Calculated properties

We ran r2SCAN on Ba₂V₄Te₃O₁₈ [C2/c, #15] and found that its low-frequency dielectric constant is 14.

When Ca₃Ga₄O₉ [Cmm2, #35] is calculated with r2SCAN, the low-frequency dielectric constant is 11.

We ran r2SCAN on LiErS₂ [R-3m, #166] and found that its low-frequency dielectric constant is 18.

We ran r²SCAN and PBEsol+U on AgCrZrS4 [Imma] and found that its low-frequency dielectric constant is 29.

We ran r²SCAN and r²SCAN+rVV10 on HgSnS [P3m1, #156] and found that its low-frequency dielectric constant is 13.

We ran r²SCAN and r²SCAN+rVV10 on BaZnCl₄ [Pbcn, #60] and found that its low-frequency dielectric constant is 8.

We ran r²SCAN+rVV10 and PBEsol+U on chromium thiophosphate [C2/m, #12] and found that its low-frequency dielectric constant is 10.

When Ca₃Ge₂P₄ [P2₁/c, #14] is calculated with r2SCAN, the low-frequency dielectric constant is 16.

We ran r2SCAN on GaAlTeO₆ [P4₂nm, #102] and found that its low-frequency dielectric constant is 11.

We ran r2SCAN on Ag₃TiF₇ [R3m, #160] and found that its low-frequency dielectric constant is 9.

When InAsS3 [Cmc21] is calculated with r²SCAN and r²SCAN+rVV10, the low-frequency dielectric constant is 40.

We ran r2SCAN on Mg₂OS [Pmmn, #59] and found that its low-frequency dielectric constant is 14.

We ran r²SCAN and r²SCAN+rVV10 on SrCaSeS [R3m, #160] and found that its low-frequency dielectric constant is 10.

We ran r2SCAN on Lu6Ge4O17 [P2/c] and found that its low-frequency dielectric constant is 10.

When TbPtSb [F-43m] is calculated with r2SCAN, the low-frequency dielectric constant is 19.

When CsCd₄As₃ [P4/mmm, #123] is calculated with r²SCAN and r²SCAN+rVV10, the low-frequency dielectric constant is 22.

We ran r²SCAN and r²SCAN+rVV10 on BaGa₂Te₂S₂ [Cccm, #66] and found that its low-frequency dielectric constant is 11.

We ran r²SCAN and PBEsol+U on defect chalcopyrite manganese gallium selenide and found that its low-frequency dielectric constant is 10.

We ran r²SCAN and r²SCAN+rVV10 on Pd(AsF₆)₂ [P-1, #2] and found that its low-frequency dielectric constant is 4.

We ran r²SCAN+U and HSE06 on ZrVSi₂O₇ [C2, #5] and found that its low-frequency dielectric constant is 9.

When NaZnMoO4(OH) [Pnma] is calculated with r2SCAN, the low-frequency dielectric constant is 10.

We ran r²SCAN and r²SCAN+rVV10 on CsCdAuS₂ [Cmme, #67] and found that its low-frequency dielectric constant is 10.

When BiScO3 [C2/c] is calculated with r2SCAN, the low-frequency dielectric constant is 36.

We ran r²SCAN+U and HSE06 on MnTi(BO₃)₂ [R-3, #148] and found that its low-frequency dielectric constant is 15.